DFT results

EAM (force field) predicts that a (10-11)-oriented surface of Fe2CoNi2 (space group R-3m) (d_slab = 8.6 Å) has a surface energy per unit area of 1.93 J m⁻².

SevenNet-0 (machine-learned potential) gives Ti3MoCo2Ge3 (space group Amm2) a formation energy from the elements of -0.62 eV/atom.

BLYP gives a neutral N vacancy (site 1 of 2) in Ga5N2PAs2 (space group Cm) (30-atom cell) a calculated E_gap (HOMO-LUMO) of 0.000 eV.

HSE06 gives a (001)-oriented surface of BaWN3 (space group C2/m) (d_slab = 12.4 Å) a calculated E_g of 2.18 eV.

r2SCAN gives In(Tl) in Tl2PdHgCl6 (space group C2/m) (1 out of 6) an a of 11.72 Å, a lattice parameter b of 6.915 Å, a lattice parameter c of 8.028 Å, an average bond length at the dopant site (9 nearest neighbors) of 3.421 Å and a per-atom volume change ΔV/V_0 of 0.064 %.

r2SCAN predicts that Ti9Ta2Pd16 (space group Cm) (near configuration) has a density of states N(E) averaged over approximately E_F ± 0.4 eV of 0.717 states/eV per atom and a pair association energy (negative favors association) of -0.445 eV.

HSE06 gives BaCoAuP (space group P4/nmm) (remark: doubtful: it includes the strain energy of another functional's geometry) a formation energy from the elements of -0.63 eV/atom.

r2SCAN gives iron sesquioxide (Fe2O3) (space group R-3c) (remark: doubtful) a density of states N(E) averaged over approximately E_F ± 0.4 eV of 0.284 states/eV per atom and a spin polarization near E_F of -97.53 %.